[ωB97M-V//ωB97X-D3(BJ)] gaseous Si(vinyl)F3, name: trifluoro(vinyl)silane (remark: the ion is at best metastable): C 2p character of the excess-electron orbital in the relaxed anion = 81 %, Si 3p character of the excess-electron orbital in the relaxed anion = 10 %, excess-electron MO fraction outside the free atoms' occupied AO shells (optimized anion) = 6 %, rms radius of the anion orbital holding the extra electron after geometry relaxation = 1.9 Å
[ωB97M-V//ωB97X-D3(BJ)] gaseous Ni(C2H4)(CO), name: carbonyl(ethylene)nickel: C 2p character of the excess-electron orbital in the relaxed anion = 73 %, O 2p character of the excess-electron orbital in the relaxed anion = 12 %, excess-electron MO fraction outside the free atoms' occupied AO shells (optimized anion) = 10 %, rms radius of the anion orbital holding the extra electron after geometry relaxation = 2.3 Å
[ωB97M-V//ωB97X-D3(BJ)] gaseous Pt(CO)2(PF3), name: dicarbonyl(trifluorophosphine)platinum: C 2p character of the excess-electron orbital in the relaxed anion = 46 %, O 2p character of the excess-electron orbital in the relaxed anion = 17 %, P 3p character of the excess-electron orbital in the relaxed anion = 17 %, excess-electron MO fraction outside the free atoms' occupied AO shells (optimized anion) = 16 %, rms radius of the anion orbital holding the extra electron after geometry relaxation = 2.4 Å
[ωB97M-V//ωB97X-D3(BJ)] gaseous GaBr3(CO), name: tribromo(carbonyl)gallium: C 2p character of the excess-electron orbital in the relaxed anion = 45 %, O 2p character of the excess-electron orbital in the relaxed anion = 23 %, Br 4p character of the excess-electron orbital in the relaxed anion = 15 %, Ga 4s character of the excess-electron orbital in the relaxed anion = 6 %, excess-electron MO fraction outside the free atoms' occupied AO shells (optimized anion) = 6 %, rms radius of the anion orbital holding the extra electron after geometry relaxation = 2.0 Å
[ωB97M-V//ωB97X-D3(BJ)] gaseous ReMe, name: methylrhenium: C 2p character of the excess-electron orbital in the relaxed anion = 22 %, Re 5d character of the excess-electron orbital in the relaxed anion = 22 %, Re 6s character of the excess-electron orbital in the relaxed anion = 20 %, C 2s character of the excess-electron orbital in the relaxed anion = 4 %, excess-electron MO fraction outside the free atoms' occupied AO shells (optimized anion) = 31 %, rms radius of the anion orbital holding the extra electron after geometry relaxation = 2.5 Å
[ωB97M-V//ωB97X-D3(BJ)] gaseous Mo(C6H6)(CO)3, name: (benzene)tricarbonylmolybdenum: C 2p character of the excess-electron orbital in the relaxed anion = 81 %, Mo 4d character of the excess-electron orbital in the relaxed anion = 9 %, excess-electron MO fraction outside the free atoms' occupied AO shells (optimized anion) = 5 %, rms radius of the anion orbital holding the extra electron after geometry relaxation = 2.2 Å
[ωB97M-V//ωB97X-D3(BJ)] gaseous CCl, name: chloromethylidyne radical: C 2p character of the excess-electron orbital in the relaxed anion = 85 %, Cl 3p character of the excess-electron orbital in the relaxed anion = 13 %, rms radius of the anion orbital holding the extra electron after geometry relaxation = 1.5 Å
[ωB97M-V//ωB97X-D3(BJ)] gaseous CFClBr, name: bromochlorofluoromethyl radical: C 2p character of the excess-electron orbital in the relaxed anion = 32 %, Br 4p character of the excess-electron orbital in the relaxed anion = 23 %, C 2s character of the excess-electron orbital in the relaxed anion = 22 %, Cl 3p character of the excess-electron orbital in the relaxed anion = 14 %, F 2p character of the excess-electron orbital in the relaxed anion = 7 %, rms radius of the anion orbital holding the extra electron after geometry relaxation = 1.8 Å